* diffusive transport of boron along the Σ3[11̄0](111) symmetric tilt GB in tungsten (bcc): DFT (PBEsol) (remark: the same calculation in r2SCAN missed its lab check) ΔE_sub of B relative to the most stable B state there 1.38 eV, relative energy of interstitial B, referenced to the most stable B state there 0.00 eV